Calculated properties

Q: What does r²SCAN give for AgCu₅ [P4/mmm, #123]?
A: The elastic stiffness constant C33 is 158.6 GPa, the elastic stiffness constant C44 is 79.23 GPa, the νH is 0.369, the aggregate compressional wave velocity VP is 4.644 km s⁻¹, the transverse sound velocity vt of the polycrystalline aggregate is 2.118 km s⁻¹ and the θD from the mean sound velocity is 306.6 K.